Simulation summary

Calculations on tetragonal BeCu2Se4Sn (No. 82) with r²SCAN-L yield an electron band mass of 0.08 m_0.